DFT results

## S4 V1 Zr1 (space group #7), P-for-S substitution (P_S) (site 3 of 4), 1/16 substitution
PBEsol results
cell parameter a: 5.900 Å
lattice constant b: 5.984 Å
c-axis length: 6.186 Å
mean distance between the dopant and its 4 nearest neighbours: 2.558 Å
change in average atomic volume: -1.259 %